- amorphous In-Ga-Zn oxide (In:Ga:Zn = 2:1:1), O atom (bonded to 3 In and 1 Ga; 2.43 Å from the defect) at an O vacancy (charge +2; the missing O was bonded to 2 In, 1 Ga and 1 Zn; nearest metals Zn at 2.2 Å, Ga at 2.4 Å, In at 2.4 Å, In at 2.6 Å and Zn at 3.5 Å): DFT-r2SCAN (remark: not checked against measurements; a learned potential made the glass; without the cell's charged background, about 0.2 eV higher per unit of positive charge; with the core hole its sign may differ) O 1s binding energy shift in the initial-state approximation, relative to the O mean in the pristine film 0.78 eV, ΔE_B(O 1s, initial state) with respect to the same site in the defect-free cell 0.40 eV
- a-Si3N4 with an areal density of 4.3 per nm² for NH2 and 4.3 per nm² for NH, reaction MoO2Br2 → MoO2Br2* (in which the surface's Si-N bond parts) at a full inhibitor layer of acetylacetone (enol) (bound by Hacac + NH2* → C5H7O2* + NH3; 3.4 per nm²), less one molecule per cell,, A = 1.16 nm², P = 10 Pa: transition-state theory on HSE06-D3(BJ)//r²SCAN+rVV10 (remark: not checked against measurements; an unconfirmed saddle; its edge-sharing tetrahedra may be unusually reactive; one patch of a glass that a learned potential made; the slab has a lower form; with estimated vibrations) base-10 logarithm of the unimolecular rate constant from the adsorbed state in s⁻¹ at 400 °C -1.5